| Formula | Symmetry | System | Theory | Remark | Result |
|---|---|---|---|---|---|
| hexagonal CaAu₂Al | #194 | - | SCAN | doubtful: it includes the strain energy of another functional's geometry | formation energy -0.89 eV/atom |
| orthorhombic C₂H₆Br₅SeTa | #36 | +0.8% biaxial strain in the (100) plane | rVV10 | - | harmonic mean of the directional hole effective masses 2.289 m0; strain energy 0.193 meV/atom; ⟨σ_∥⟩ (tension positive) 0.202 GPa |
| VNb3C2N2 | P3m1 | - | MACE-MPA-0 (machine-learned potential) | - | stiffness matrix element C44 65.88 GPa; Voigt-Reuss-Hill Poisson ratio ν_VRH 0.352; longitudinal sound speed in the polycrystalline material 7.802 km s⁻¹; transverse wave speed c_T in a polycrystalline solid 3.726 km s⁻¹; Θ_D (elastic) 564.1 K |
| tetragonal CePt₂P₂ | #139 | - | PBEsol | - | ρ_calc 11.74 g cm⁻³; average nearest-neighbor distance 2.514 Å; a-axis lattice constant 4.037 Å; unit-cell parameter c 10.28 Å; mean distance between the platinum site and the 4 closest atoms 2.476 Å |
| orthorhombic TaNb₁₁ | #71 | +1% biaxial strain in the (010) plane | GFN1-xTB (tight binding) | - | strain energy 2.099 meV/atom; ⟨σ_∥⟩ (tension positive) 1.512 GPa |
| tetragonal Sr₄Bi₂Se | #139 | - | HSE06 | - | formation energy -1.25 eV/atom |
| tetragonal MgZn₂S₂Se | #107 | - | r2SCAN | - | ρ_calc 4.407 g cm⁻³; average nearest-neighbor distance 2.415 Å; a-axis lattice constant 3.545 Å; unit-cell parameter c 17.88 Å; mean distance between the zinc site and the 6 closest atoms 2.695 Å |
| trigonal MnTaNb | #156 | - | MACE-MPA-0 (machine-learned potential) | - | isotropic shear modulus μ (Hill approximation) 50.74 GPa; Young's modulus (Voigt–Reuss–Hill average) 139.7 GPa; stiffness matrix element C11 231.7 GPa; stiffness matrix element C12 165.2 GPa; stiffness matrix element C13 158.1 GPa; stiffness matrix element C33 272.7 GPa |